## CuPt-ordered AlGaAs₂ (11-20), thickness t = 8.0 Å
HSE06@PBE results
computed energy band gap: 1.74 eV

## hafnium oxide (HfO₂), slab model of the (100) surface, ca. 12 Å thick, outermost oxygen exchanged for selenium
r²SCAN results
electron affinity (EA): 4.93 eV